DFT results

compound, symmetry, functional, remark, energy of formation [eV per atom]
AlZr4, "I4/mmm, No. 139", optB88-vdW, doubtful: it includes the strain energy of another functional's geometry, -0.15
HgScMg2, "I4/mmm, No. 139", DFT (r2SCAN), -, -0.26
La2GeBr2, "R-3m, No. 166", PET-OMAD-S+D3(BJ) (machine-learned potential), -, -1.52
CaSbS3, R-3, DFT (LDA), doubtful: it includes the strain energy of another functional's geometry, -0.88
AlIn3NAs3, "P3m1, No. 156", rev-vdW-DF2, doubtful: it includes the strain energy of another functional's geometry, -0.07
Zn3Cd2STe4, "R3m, No. 160", DFT-PBEsol, -, -0.39
AlMg, "C2/m, No. 12", RPA@r2SCAN, -, 0.00
Ir2CrMn, "P2/m, No. 10", PET-OMat-S (machine-learned potential), -, -0.24
NbNaS2, "P-6m2, No. 187", PET-OMat-S (machine-learned potential), -, -1.22
TeS3O8, "C2, No. 5", SCAN+rVV10, doubtful: it includes the strain energy of another functional's geometry, -1.15
In6AsSb5, "Pmmm, No. 47", hybrid DFT (HSE06), doubtful: it includes the strain energy of another functional's geometry, 0.11
Cu2Rh4Sc2B, "I4/mmm, No. 139", hybrid DFT (HSE06), doubtful: it includes the strain energy of another functional's geometry, -0.86
Sn4Cu2Ag, "C2/m, No. 12", PET-OMat-S (machine-learned potential), -, 0.03
LiHSe, Cc, DFT (r2SCAN), -, -0.75
TiTa2HfO8, "P2/m, No. 10", vdW-DF2, doubtful: it includes the strain energy of another functional's geometry, -3.30
Ti5GaInSb7, "R3m, No. 160", DFT-PBEsol, -, -0.04
NbHfCGe, "P-3m1, No. 164", PET-OMAD-S (machine-learned potential), -, -0.76
Co2Mg4YSr, "Amm2, No. 38", DFT (r2SCAN), "doubtful: a missing or small moment may come from starting with too little spin, or none", 0.16
SrSiCl6, "Fm-3m, No. 225", DFT (r2SCAN), -, -1.65
Ti2Zn3Rh3, R-3m, DFT-PBEsol, -, -0.42
CrAg3Sc3Se8, "R-3m, No. 166", DFT (r2SCAN), -, -1.12
BaSrS2O8, P-3m1, DFT-PBEsol, -, -2.33
Ni3Mo, "Pmmm, No. 47", hybrid DFT (HSE06), -, 0.17
Mo3Ti3CN2, "P31m, No. 157", DFT (r2SCAN), -, -0.84